r2SCAN predicts that In2CuS3Cl (space group R-3m, #166) has a V_zz(Cu) of 9.23 ×10²¹ V/m², a (V_xx − V_yy)/V_zz at the Cu site of 0.00, a magnitude of e²qQ/h at the Cu site of 49.1 MHz, a max. NQR freq. (Cu) of 24.6 MHz, a V_zz(S) of 0.47 ×10²¹ V/m² and a (V_xx − V_yy)/V_zz at the S site of 0.21.
r2SCAN gives BiZnAu6Ba2 (space group C2/m, #12) a V_zz(Ba) of -2.61 ×10²¹ V/m², a (V_xx − V_yy)/V_zz at the Ba site of 0.66, a magnitude of e²qQ/h at the Ba site of 14.9 MHz, a max. NQR freq. (Ba) of 7.96 MHz, a V_zz(Zn) of -6.90 ×10²¹ V/m² and a (V_xx − V_yy)/V_zz at the Zn site of 0.76.